[MACE-MPA-0 (machine-learned potential)] InGaP2 in P3m1: volume = 23.7 Å³ per atom